Computed values

monoclinic Cr3Nb7 in C2/m by PBEsol -> calculated energy band gap 0.00 eV
orthorhombic C4H4I2ZnN2 in Imma, 3 GPa by rVV10 -> a-axis lattice constant 7.181 Å, b-axis length 7.717 Å, lattice parameter c 12.60 Å, D_calc 3.800 g cm⁻³, average nearest-neighbour interatomic distance 1.476 Å, shortest C–neighbor distance in the first coordination shell 1.085 Å